{"compound": "Co3Al2Si", "space_group": "P-3m1", "system": "neutral Co vacancy, Co-rich", "method": "r²SCAN", "E_form [eV]": 1.00}